Computed values

We ran DFT-HSE06 on Hf3GeO8 in I-42m and found that its net spin moment is 0.00 μ_B/atom.

We ran r2SCAN+rVV10 on Pr3NbO4I6 in P63/m (remark: 4f moments left out) and found that its net spin moment is 0.00 μ_B/atom.

When Ga2Te3 in Cc is calculated with DFT-HSE06, the net spin moment is 0.00 μ_B/atom.

We ran DFT-r2SCAN on MoCrB2 in Amm2 and found that its net spin moment is 0.00 μ_B/atom.

We ran r2SCAN+rVV10 on K2In7Bi in P-4m2 and found that its net spin moment is 0.00 μ_B/atom.

We ran PBE0 on CoZr15O32 in P1 (remark: the magnetic order is undecided) and found that its net spin moment is 0.10 μ_B/atom.

We ran r2SCANh on Pb2TmSbO6 in C2/c (remark: 4f moments left out) and found that its net spin moment is 0.00 μ_B/atom.

When TiTe in P63/mmc is calculated with DFT-r2SCAN (remark: the magnetic order is undecided), the net spin moment is 0.00 μ_B/atom.

When Zn2Sn2SbP3 in C2 is calculated with r2SCANh, the net spin moment is 0.00 μ_B/atom.

When KCdGe in P21/c is calculated with DFT-r2SCAN, the net spin moment is 0.00 μ_B/atom.

We ran DFT-r2SCAN on Li3Pd13 in Amm2 and found that its net spin moment is 0.00 μ_B/atom.

We ran DFT-HSE06 on BaTa2V2O11 in R-3m and found that its net spin moment is 0.00 μ_B/atom.

We ran DFT-r2SCAN on GdMnAl4 in Pmma and found that its net spin moment is 0.88 μ_B/atom.

When Ba3Nb4O13 in C2/c is calculated with DFT-r2SCAN, the net spin moment is 0.00 μ_B/atom.

We ran DFT-r2SCAN on Ag7Cr8Hf8SnS32 in Fmm2 (remark: the magnetic order is undecided) and found that its net spin moment is 0.44 μ_B/atom.

We ran DFT-r2SCAN on TmBiO3 in Ibca (remark: 4f moments left out) and found that its net spin moment is 0.00 μ_B/atom.

When Nb2Te3 in P21/m is calculated with r2SCAN+rVV10, the net spin moment is 0.00 μ_B/atom.

When cubic Co3O4 is calculated with DFT-r2SCAN, the net spin moment is 0.00 μ_B/atom.

When Ba2Mg15Al2 in C2/m is calculated with r2SCAN+rVV10, the net spin moment is 0.00 μ_B/atom.

We ran DFT-HSE06 on AgCuAl2S4 in I-42m and found that its net spin moment is 0.00 μ_B/atom.

When wurtzite CdS is calculated with DFT-HSE06, the net spin moment is 0.00 μ_B/atom.

We ran r2SCAN+rVV10 on ScSeS in P-1 and found that its net spin moment is 0.00 μ_B/atom.

We ran DFT-r2SCAN on InGa2AlO6 in C2/c and found that its net spin moment is 0.00 μ_B/atom.

We ran r2SCAN+U on SrNi7Al16O32 in C2 and found that its net spin moment is 0.04 μ_B/atom.

We ran DFT-r2SCAN on Sc4O in P2/m and found that its net spin moment is 0.00 μ_B/atom.

We ran DFT-r2SCAN on Sc3Mg2Pd3 in P63/mcm and found that its net spin moment is 0.00 μ_B/atom.

We ran DFT-HSE06 on Sc2TeO6 in P321 and found that its net spin moment is 0.00 μ_B/atom.

We ran r2SCAN+rVV10 on Ga7AlN8 in P3m1 and found that its net spin moment is 0.00 μ_B/atom.

When In7TiV8O32 in C2/m is calculated with DFT-HSE06 (remark: the magnetic order is undecided), the net spin moment is 0.02 μ_B/atom.

We ran r2SCAN+rVV10 on Cd5Te4S in I-4 and found that its net spin moment is 0.00 μ_B/atom.

When V9C2N4 in P-3c1 is calculated with DFT-r2SCAN, the net spin moment is 0.00 μ_B/atom.

When ZrSeS2 in P21/m is calculated with HSE06+D3, the net spin moment is 0.00 μ_B/atom.